Simulation summary

crystal, symmetry, case, lab value, functional, remark, result
monoclinic Hf4AuCu, No. 12, "(100) face, t_film = 5.7 Å", -, PBE, -, DOS within ~0.2 eV of EF 2.231 states/eV per atom
fcc Ni, -, "(001) face, t_film = 19.3 Å", Ni (Fm-3m): mean surface energy = 1.82 J/m², EAM (force field), -, γ_surf 1.87 J/m2
trigonal Ce2O3, No. 164, "(0001) face, t_film = 17.8 Å", -, PBEsol, -, DOS within ~0.2 eV of EF 1.743 states/eV per atom; spin polarization ratio near the Fermi energy 96.67 %; maximum local spin moment 0.913 Bohr magnetons
rhombohedral Si2CGe, No. 160, -, -, AM05, doubtful, DOS within ~0.4 eV of EF 0.253 states/eV per atom
tetragonal Pb3S2Se, No. 139, "(110) face, t_film = 11.9 Å", -, PBEsol, -, electron affinity 3.40 eV
ordered Sn0.75Si0.25S2, -, freestanding sheet, -, PBEsol, -, electron affinity 5.41 eV
Si5Ge3, P-43m, -, -, GFN1-xTB (tight binding), -, "isotropic shear modulus μ (Hill approximation) 41.03 GPa; isotropic Young's modulus in the Voigt–Reuss–Hill (VRH) scheme 104.9 GPa; enthalpy of mixing ΔH_mix with respect to pure Fd-3m silicon and Fd-3m germanium -67.08 meV per atom; νH 0.279; theoretical Vickers hardness (Hv, empirical model) 6.195 GPa; longitudinal wave velocity of the polycrystalline aggregate 6.408 km s⁻¹"
IrPd3, P21/m, "(010) surface, 5.8 Å film", -, LDA, -, DOS within ~0.2 eV of EF 1.832 states/eV per atom
L12 AuPd3, Pm-3m, "(111) surface, 9.1 Å film", -, PBE, doubtful: it includes the strain energy of another functional's geometry, γ_surf 1.16 J/m2
NiSi, -, "(001)-cut slab, ~9 Å thick", -, optB88-vdW, -, E_vac − EF 4.82 eV
trigonal ordered In0.125Ga0.875N, No. 156, "neutral In-on-Ga antisite (InGa) (site 7 of 7), 48-site supercell", -, LDA, -, mean radial shift ⟨Δr⟩ of the defect's first neighbours (negative if inward) 0.156 Å; max. displacement of host atoms 0.160 Å
trigonal ordered In0.5Al0.5P, No. 156, "(11-20) face, t_film = 4.0 Å", -, HSE06, -, IP 6.25 eV
trigonal TiSiC2, No. 156, "N dopant on a C site (NC) (site 3 of 6), N doping level: 4.17%", -, PBEsol, -, a-axis lattice constant 3.168 Å; lattice parameter c 15.91 Å; average distance from the dopant site to its 4 nearest neighbors 1.955 Å; lattice volume change on a per-atom basis -0.449 %
orthorhombic SnSi2CGe2, No. 44, "(010) face, t_film = 5.8 Å", -, PBE, -, E_vac − EF 4.84 eV
trigonal Ni3Fe4Pd2Co3, No. 150, -, -, PET-OMat-S (machine-learned potential), -, V/N 11.4 Å³/atom
ScBi2SbTe6, -, "Ga substituting for Bi (site 2 of 2) in a sheet, 1 in 4", -, WC, doubtful, IP 5.08 eV
wurtzite CdS, No. 186, "(11-20) face, t_film = 6.2 Å", -, PBEsol+D3, -, γ_surf 0.66 J/m2
Hf2N2S, P-3m1, "V substituting for Hf, 1 in 12", -, PBEsol, "doubtful: the moment doesn't fit the electron count, so bands are partly filled on this k-mesh", total magnetic moment per cell 0.754 Bohr magnetons; maximum local spin moment 0.685 Bohr magnetons
orthorhombic TiNbSi2, No. 65, -, -, PET-OMAD-S (machine-learned potential), -, K0 147 GPa
rhombohedral CoNiO2, No. 166, "Fe dopant on a Ni site (FeNi), on 1 of 7 sublattice sites", -, PBE, -, a-axis lattice constant 2.908 Å; lattice parameter c 15.27 Å; average distance from the dopant site to its 6 nearest neighbors 2.088 Å; lattice volume change on a per-atom basis 0.582 %
rhombohedral TiCrC2, No. 166, "(11-20) face, t_film = 7.3 Å", -, PBE, doubtful: it includes the strain energy of another functional's geometry, γ_surf 2.77 J/m2
orthorhombic Ti5CN4, No. 71, "(010) face, t_film = 8.5 Å", -, SevenNet-0 (machine-learned potential), -, γ_surf 1.44 J/m2
rhombohedral GaBNSb, No. 160, -, -, SevenNet-l3i5 (machine-learned potential), -, ΔEf 0.02 eV atom⁻¹
CsKSnCl6, F-43m, "(110) surface, 11.1 Å film", -, PBE, -, γ_surf 0.06 J/m2